Simulation summary

crystal  system  method  remark  result
amorphous mixed oxide of indium, gallium and zinc in the atomic proportions 2:3:1  O atom (bonded to 2 In and 2 Ga; 2.79 Å from the defect) at an O vacancy (charge 0; the missing O was bonded to 1 In and 2 Ga; nearest metals In at 1.6 Å, Ga at 1.8 Å, Ga at 2.1 Å, In at 2.9 Å and In at 3.6 Å)  LAK on r2SCAN geometries  such values missed their lab check; a learned potential made the glass  ¹⁷O QCC (C_Q) -3.41 MHz
amorphous In-Ga-Zn oxide (In:Ga:Zn = 1:4:1)  O atom (bonded to 3 Ga; 3.78 Å from the defect) at an O vacancy holding one H (charge +1; as H on metal; the missing O was bonded to 1 In and 3 Ga; nearest metals Ga at 1.9 Å, Ga at 2.1 Å, Ga at 2.5 Å, In at 2.5 Å and Ga at 3.2 Å)  r2SCAN  such values missed their lab check; a learned potential made the glass  ¹⁷O QCC (C_Q) 4.56 MHz; η (EFG) 0.74
amorphous In-Ga oxide (In:Ga = 1:2)  O atom (bonded to 1 In and 2 Ga; 2.37 Å from the defect) at interstitial H (charge -1; as a hydroxyl; nearest metals Ga at 2.4 Å, Ga at 2.4 Å, Ga at 2.5 Å, In at 2.6 Å and Ga at 3.1 Å)  HSE06 on r2SCAN geometries  such values missed their lab check; a learned potential made the glass; metals trap two of the electrons, and in HSE06 such forms are almost never as stable as charge +1; includes a lasting rearrangement of the glass  ¹⁷O QCC (C_Q) 5.42 MHz
amorphous In-Ga oxide (In:Ga = 1:1)  O atom (bonded to 1 In and 2 Ga; 3.00 Å from the defect) at interstitial H (charge -1; as H on metal; nearest metals Ga at 1.7 Å, In at 1.9 Å, Ga at 2.9 Å, Ga at 3.0 Å and In at 3.5 Å)  HSE06 on r2SCAN geometries  such values missed their lab check; a learned potential made the glass; usually not the lowest form at this charge  ¹⁷O QCC (C_Q) 5.43 MHz
amorphous In-Zn mixed oxide with a molar In-to-Zn ratio of 1:5  O atom (bonded to 4 Zn; 3.44 Å from the defect) at interstitial H (charge +1; as a hydroxyl; nearest metals Zn at 2.2 Å, Zn at 2.4 Å, Zn at 2.4 Å, Zn at 2.7 Å and In at 2.7 Å)  r2SCAN  such values missed their lab check; a learned potential made the glass; includes a lasting rearrangement of the glass  ¹⁷O QCC (C_Q) -2.88 MHz; η (EFG) 0.67
amorphous Ga-Zn mixed oxide with a molar Ga-to-Zn ratio of 5:1  O atom (bonded to 2 Ga and 1 Zn; 3.24 Å from the defect) at an O vacancy (charge 0; the missing O was bonded to 2 Ga and 1 Zn; nearest metals Ga at 1.3 Å, Zn at 1.8 Å, Ga at 2.4 Å, Ga at 2.9 Å and Zn at 3.5 Å)  r2SCAN  such values missed their lab check; a learned potential made the glass  ¹⁷O QCC (C_Q) 5.93 MHz; η (EFG) 0.48
amorphous mixed oxide of indium, gallium and zinc in the atomic proportions 2:1:3  O atom (bonded to 1 In and 3 Zn at 1.95 to 2.13 Å), defect-free, quenched sample 6  r2SCAN with semicore states  such values missed their lab check; a learned potential made the glass  ¹⁷O QCC (C_Q) 2.56 MHz
amorphous mixed oxide of indium, gallium and zinc in the atomic proportions 3:2:1  O atom (bonded to 1 In, 1 Ga and 1 Zn; to 1 In, 2 Ga and 1 Zn without the defect; 2.69 Å from the defect) at interstitial H (charge +1; as a hydroxyl; nearest metals Ga at 2.5 Å, In at 2.6 Å, In at 2.7 Å, In at 2.8 Å and In at 2.8 Å)  LAK on r2SCAN geometries  such values missed their lab check; a learned potential made the glass; the sign means little, as η is near 1  ¹⁷O QCC (C_Q) -3.38 MHz